1. the reaction CHCHCCH2O* → CHCHCCHO* + H* on Ru(10-15): rev-vdW-DF2 dTS(C-H), breaking bond 1.66 Å, absolute value of the transition-state imaginary frequency, frozen slab 681 1/cm, transition-state net Bader charge of the adsorbate -1.05 e, ZPE correction to Ea,fwd -0.19 eV
2. CH2CHCHCH2(ads) → CH2CHCCH2(ads) + H(ads) on the Mo(110) surface: rev-vdW-DF2 dTS(C-H), breaking bond 1.64 Å, absolute value of the transition-state imaginary frequency, frozen slab 910 1/cm, transition-state net Bader charge of the adsorbate -1.38 e, ZPE correction to Ea,fwd -0.13 eV
3. the reaction CH3CH2CHCH2* → CH3CHCHCH2* + H* on Ir(211): rev-vdW-DF2 dTS(C-H), breaking bond 1.34 Å, absolute value of the transition-state imaginary frequency, frozen slab 132 1/cm, transition-state net Bader charge of the adsorbate 0.03 e, ZPE correction to Ea,fwd -0.06 eV